* clean wurtzite ZnO(10-10), ordered monolayer of the amine C10H6F17N (R-NH2 → RNH2*, R = 1H,1H,2H,2H-perfluorodecyl): optB88-vdW on rev-vdW-DF2 geometries (remark: this kind of calculation missed its lab check) surface coverage that minimizes the energy per molecule (out of 1.99, 2.39 and 2.98) 1.99 molecules/nm²